Calculated properties

When Si3TeO9 (P63/m) is calculated with DFT-r2SCAN, the ρ_calc is 3.12 g cm⁻³, the formation energy with respect to competing phases is 46 meV atom⁻¹ and the crystal binding energy relative to isolated atoms is 5.55 eV per atom.
We ran DFT-r2SCAN on Ba2ZnS3 (Pnma) and found that its ρ_calc is 4.50 g cm⁻³ and its formation energy with respect to competing phases is -13 meV atom⁻¹. In the lab, it shows a density of 4.5 g/cm³ (orthorhombic, experimental).